YAlSi (#157), neutral interstitial boron atom (B_i), vs. pure elements, 27 atoms/cell by SevenNet-0 (machine-learned potential) => formation enthalpy 0.4 eV
TiO2-II, substitutional rhenium on the titanium site (Re_Ti), substitution level 1/8 by HSE06 hybrid DFT => unit-cell parameter a 4.533 Å, length of lattice vector b 5.510 Å, lattice constant c 4.921 Å, average of the 6 shortest interatomic distances from the doping site 2.001 Å, change in cell volume per atom 1.337 %